Calculated properties

## TiZrBa2O6 (Pmm2, No. 25)
SevenNet-l3i5 (machine-learned potential) results
atomic volume: 14 Å3/atom